Simulation summary

r2SCAN meta-GGA run on ideal, defect-free fcc Cu, minimal cell that admits no slip, under tension along the (335) plane normal at 0 K, no transverse strain or shear, positive stress means tension finished: tensile stress at 0% strain = 0.1 GPa, tensile stress at 3% strain = 6.8 GPa, tensile stress at 6% strain = 12.1 GPa, tensile stress at 9% strain = 16.3 GPa, tensile stress at 12% strain = 19.4 GPa, tensile stress at 15% strain = 21.6 GPa